r²SCAN+rVV10 gives PH3 adsorbed on fluorinated bixbyite In2O3(111), with 10.1 F per nm² (coverage 0.56 per nm², intact) (remark: electrons probably enter the slab's conduction band, so it's sensitive to the cell and method; a lower structure may have been missed; one of several forms of this termination) a shortest bond length between an P atom of the adsorbate and an O atom of the surface of 1.57 angstrom and a largest adsorption-induced change in P-H bond length of -0.025 angstrom.